{"formula": "Pca2_1 HfO2 (011) slab in vacuum (8 cation layers)", "case": "polar along c, each face carrying 3 NH in place of 3 O per 37 Å²", "xc": "one-shot HSE06 on r²SCAN+rVV10 orbitals and geometries", "remark": "not checked against measurements; the bare film is only metastable; it may have no barrier to the lower form; sensitive to the arrangement of H; only metastable", "IP − IP_bare (each from the bulk valence band edge and averaged over both faces) [eV]": -1.00}
{"formula": "Cl at the Cu(111)/N-terminated wurtzite AlN(000-1) coincidence interface", "case": "areal solute density 1/0.72 nm⁻², commensurate 13:9 surface cells, θ = 13.9°, ε(AlN) = -2.2%, -2.2%", "xc": "PBEsol", "remark": "the same calculation in r2SCAN missed its lab check; an idealized interface, with no sites tried inside the AlN; the cell's two interfaces act on each other across the thin layer; it's nearly two separate defects in one place; may depend strongly on the coverage; the conductor would break within itself first; the fracture surfaces are metastable; includes a transfer of charge that parted faces wouldn't have", "free-surface minus interface segregation energy per solute atom (Rice-Wang, negative = embrittling), with the solute on the AlN fracture surface [eV]": -1.57}
{"formula": "reaction (CH3)2NNH2* → CH3N(CH2)NH2* + H* on Ru(0001) precovered with 1.3 DMBD per nm²", "case": "1.59 nm² cell, dmbd: 2,3-dimethylbutadiene", "xc": "r²SCAN+rVV10//rev-vdW-DF2", "remark": "the same calculation in rev-vdW-DF2 missed its lab check on clean surfaces' barriers; any barrier to entering the layer is left out", "Ea,app (from the gas-phase reactant) [eV]": -1.05}
{"formula": "amorphous indium gallium oxide with an atomic In:Ga ratio of 3:1", "case": "O atom (bonded to 3 In and 1 Ga at 2.04 to 2.29 Å), non-defective cell, melt-quench realization 7", "xc": "r2SCAN", "remark": "such values missed their lab check; a learned potential made the glass", "¹⁷O quadrupole coupling constant (C_Q) [MHz]": 3.62, "quadrupole asymmetry parameter η": 0.37}
{"formula": "monolayer of MoS2, then modified (S replaced by 2 O: 5.7 per nm²)", "case": "recoil ejection of SO3 from the surface, kick along the outward normal to the group SO3 as a whole with ligands that it shared with its neighbours, which has 1 S-O and 1 O-Mo bonds to the surface and whose S lies 0.71 Å below the highest atom, 1.40 nm² cell at 0 K, one trajectory after a recoil of 2.007 eV", "xc": "r²SCAN molecular dynamics", "remark": "may be off, as the trajectory didn't conserve energy well", "peak force opposing SO3 ejection [eV/Å]": 2.89, "Δz(SO3) at peak force [Å]": 0.290, "off-normal angle of the SO3 trajectory as it gets clear of the surface [°]": 9, "lateral center-of-mass kinetic energy of SO3 upon detachment from the surface [eV]": 0.01, "rotation-vibration kinetic energy of the SO3 fragment as it breaks free of the surface [eV]": 0.35, "slab KE as the SO3 fragment clears the surface [eV]": 0.71}
{"formula": "VN (vanadium mononitride)", "sg": "Fm-3m", "case": "under [111] uniaxial tensile stress", "xc": "r2SCAN", "remark": "in r2SCAN the structure is unstable, or nearly so, even before it's strained", "volume change at 15% tensile strain [%]": 4.6, "volume change at 17.5% tensile strain [%]": 5.6, "volume change at 20% tensile strain [%]": 6.7, "volume change at 22.5% tensile strain [%]": 7.9, "volume change at 25% tensile strain [%]": 9.1, "volume change at 27.5% tensile strain [%]": 10.3}
{"formula": "NH3* dissociation to NH2* + H* on CO/Mo(110) with 12.5 CO species/nm²", "case": "1.12 nm² surface supercell", "xc": "rev-vdW-DF2", "remark": "not checked against measurements", "ΔrE for separately adsorbed species [eV]": -0.09}
{"formula": "O out-diffusion at Al-terminated Al3Ta(110)", "case": "weakest-bound of 3 O adatoms per supercell (4.3 atoms/nm²), from its preferred site 2.15 to 5 Å below the surface to its preferred subsurface site in the top 2.15 Å, others still adsorbed", "xc": "r²SCAN+rVV10 on rescaled rev-vdW-DF2 geometries", "remark": "not checked against measurements; not the effective barrier, as the route passes a lower minimum that would trap the atom", "energy of the saddle point relative to the starting site, without zero-point energy [eV]": 0.39}